DFT results

According to hybrid DFT (HSE06), TiAl3-type Pd3In [I4/mmm] (+0.75% uniaxial strain along [110]) has a lowest ω_opt(Γ) (< 0 if imaginary) of 132.8 cm⁻¹.
At the PET-MAD-S 1.6 (machine-learned potential) level, KInC2O6 [R-3] shows an atomic volume of 13 Å³/atom.
At the DFT (PBEsol) level, Ga2S3 [R-3, No. 148] shows a calculated minimum direct band gap of 0.736 eV. Experiment gives Ga2S3 (Cc) a band gap of 2.8 eV.
At the DFT (PBEsol) level, NiCuPt2Zr8 [I4/mmm, No. 139] shows a compression modulus of 136 GPa.
At the HSE06+D3(BJ) level, Sc2N [R-3m, No. 166] shows a mean density of states in a window of roughly ±0.2 eV centred on E_F of 0.556 states/eV per atom, a G_VRH of 55.04 GPa, a Hill-averaged Young's modulus of 143.3 GPa, an elastic modulus C11 of 275.3 GPa, an elastic modulus C12 of 71.14 GPa and an elastic modulus C13 of 36.85 GPa.
According to DFT (PBEsol), Li2TlNO4 [I-42m] has a lowest ω_opt(Γ) (< 0 if imaginary) of 59.87 cm⁻¹, a direction-averaged optical dielectric constant of 4.193, a static refractive index n(0) averaged over directions of 2.048 and a double refraction (n_e − n_o) of 0.006.
At the vdW-DF3-opt1 level, Al4Cu3W [Cmmm, No. 65] shows a mean density of states in a window of roughly ±0.2 eV centred on E_F of 0.326 states/eV per atom.
According to r²SCAN+rVV10, Ge3S2Se2Te2 [P3m1, No. 156] (on the lattice of Sn3S2Se2Te2) has a mean nearest-neighbor separation of 2.656 Å and an average nearest-neighbor distance at the 6-coordinate Ge site of 2.683 Å.